First-principles data

Within PBEsol on rescaled r²SCAN geometries, a freestanding 3 nm (010) film of orthorhombic nickel monosilicide in No. 62 (number of atomic layers: 18, T: 300 K, transport axis: [100]) (remark: not checked against measurements) is found to have a Sharvin conductance per unit width of 22.3 G₀/nm, a ballistic conductance per unit cross-sectional area of 0.578 ×10¹⁵ S/m², a specific ballistic conductance (G/A) divided by its bulk value of 0.883 and a relative conductivity σ/σ_bulk (constant-τ approximation, same τ for both) of 0.711.

Within r²SCAN, a freestanding 1.77 nm (001) film of tetragonal niobium arsenide in No. 109 (12 atomic planes, different top and bottom terminations (top: Nb), ordered array of 8.3 O adatoms per nm² on the upper surface, at 300 K, current flow in the poorer-conducting in-plane ⟨100⟩ direction) (remark: not checked against measurements) is found to have a Sharvin conductance per unit width of 4.88 G₀/nm, a ballistic conductance per unit cross-sectional area of 0.214 ×10¹⁵ S/m², a specific ballistic conductance (G/A) divided by its bulk value of 4.24 and a relative conductivity σ/σ_bulk (constant-τ approximation, same τ for both) of 3.83.

A freestanding 1.12 nm (101̄0) film of hexagonal molybdenum phosphide in No. 187 (8-atomic-layer slab with inequivalent surfaces, ordered F overlayer adsorbed on the P-terminated top at a coverage of 9.7 atoms nm⁻², current in the [0001] direction at 300 K) was studied in PBEsol on rescaled r²SCAN geometries (remark: not checked against measurements), where its ballistic Landauer conductance per unit width at μ − E_F = -0.2 eV equals 10.4 G₀/nm, its ballistic Landauer conductance per unit width at μ − E_F = -0.1 eV equals 8.12 G₀/nm, its ballistic Landauer conductance per unit width at μ − E_F = +0.1 eV equals 7.83 G₀/nm and its ballistic Landauer conductance per unit width at μ − E_F = +0.2 eV equals 8.20 G₀/nm.

Within RPBE on rescaled PBEsol geometries, a freestanding 1.2 nm (110) film of cubic cobalt aluminide in No. 221 (6-atomic-layer slab, ordered N adsorption on the top side at a coverage of 8.9 × 10¹⁴ atoms/cm², conduction along [001] at 300 K) (remark: not checked against measurements) is found to have a Sharvin conductance per unit width of 7.41 G₀/nm, a ballistic conductance per unit cross-sectional area of 0.471 ×10¹⁵ S/m², a specific ballistic conductance (G/A) divided by its bulk value of 1.01, a relative conductivity σ/σ_bulk (constant-τ approximation, same τ for both) of 0.637 and a ballistic conductance normalised by that of the bare film for the same transport direction of 0.726.

Within r²SCAN, a freestanding 0.44 nm (0001) film of hexagonal niobium disilicide in No. 180 (number of atomic layers: 2, T: 300 K, transport axis: [112̄0]) (remark: not checked against measurements) is found to have a ballistic Landauer conductance per unit width at μ − E_F = -0.2 eV of 3.13 G₀/nm, a ballistic Landauer conductance per unit width at μ − E_F = -0.1 eV of 3.42 G₀/nm, a ballistic Landauer conductance per unit width at μ − E_F = +0.1 eV of 3.57 G₀/nm and a ballistic Landauer conductance per unit width at μ − E_F = +0.2 eV of 3.19 G₀/nm.

A freestanding 0.64 nm (100) film of cubic titanium mononitride in No. 225 (3-atomic-layer slab, ordered Cl adsorption on the top side at a coverage of 5.6 × 10¹⁴ atoms/cm², conduction along [011] at 300 K) was studied in RPBE on rescaled r²SCAN geometries (remark: not checked against measurements), where its Sharvin conductance per unit width equals 7.21 G₀/nm, its ballistic conductance per unit cross-sectional area equals 0.871 ×10¹⁵ S/m², its specific ballistic conductance (G/A) divided by its bulk value equals 0.708, its relative conductivity σ/σ_bulk (constant-τ approximation, same τ for both) equals 0.617 and its ballistic conductance normalised by that of the bare film for the same transport direction equals 0.748.

Within PBEsol on rescaled r²SCAN geometries, a freestanding 1.16 nm (100) film of cubic iridium in No. 225 (6-atomic-layer slab, ordered Cl adsorption on the top side at a coverage of 6.7 × 10¹⁴ atoms/cm², conduction along [011] at 300 K) (remark: not checked against measurements) is found to have a ballistic Landauer conductance per unit width at μ − E_F = -0.2 eV of 20.1 G₀/nm, a ballistic Landauer conductance per unit width at μ − E_F = -0.1 eV of 18.4 G₀/nm, a ballistic Landauer conductance per unit width at μ − E_F = +0.1 eV of 17.8 G₀/nm and a ballistic Landauer conductance per unit width at μ − E_F = +0.2 eV of 17.8 G₀/nm.

A freestanding 3 nm (101) film of tetragonal copper dialuminide in No. 140 ([010] transport at 300 K, 48 atomic layers, two Al-terminated surfaces with an as-cut outer Al–Cu interlayer distance of 0.34 Å) was studied in PBEsol on rescaled r²SCAN geometries (remark: not checked against measurements), where its ballistic Landauer conductance per unit width at μ − E_F = -0.2 eV equals 23.3 G₀/nm, its ballistic Landauer conductance per unit width at μ − E_F = -0.1 eV equals 23.9 G₀/nm, its ballistic Landauer conductance per unit width at μ − E_F = +0.1 eV equals 22.7 G₀/nm and its ballistic Landauer conductance per unit width at μ − E_F = +0.2 eV equals 23.3 G₀/nm.